Computed values

KHCl2 [R-3m, rhombohedral] by DFT (r2SCAN) → ΔHf -1.41 eV/atom
Mn5Pt [P-62m, hexagonal] by SevenNet-l3i5 (machine-learned potential) → ΔHf -0.06 eV/atom
V2RhAuNi8 [P-4m2, tetragonal] by DFT-PBEsol → ΔHf -0.10 eV/atom
KAgPtF6 [P312] by PET-MAD-S 1.6 (machine-learned potential) → ΔHf -1.91 eV/atom
CoNi [Pnma, orthorhombic] by DFT (r2SCAN) → ΔHf -0.03 eV/atom
C9H14I6N2O4 [P2_1, monoclinic] by DFT (LDA) (remark: doubtful: it includes the strain energy of another functional's geometry) → ΔHf -0.43 eV/atom
Ba2GeSe4 [P2_1/m, monoclinic] by DFT-PBEsol → ΔHf -1.37 eV/atom
NbWCoAl6 [P2, monoclinic] by DFT (r2SCAN) → ΔHf -0.15 eV/atom
InAl2Ga2Sb5 [Cc, monoclinic] by DFT-PBEsol → ΔHf -0.10 eV/atom
KAlSe2 [I-42d] by hybrid DFT (HSE06) → ΔHf -1.25 eV/atom
ZrMo3S5Te3 [P3m1, trigonal] by HSE06+D3(BJ) (remark: doubtful: it includes the strain energy of another functional's geometry) → ΔHf -0.81 eV/atom
Pd2AlSn [P2_1/c, monoclinic] by PET-MAD-S 1.6 (machine-learned potential) → ΔHf -0.62 eV/atom